First-principles data

[PBEsol at r2SCAN's lattice] Al1 As1, complex of a carbon dopant on an arsenic site and a silicon dopant on an aluminum site, defect charge 0, point group C3v (remark: further local modes may be missing): d(C–Si) at the defect (64-atom host supercell, 1 k-point) = 1.912 Å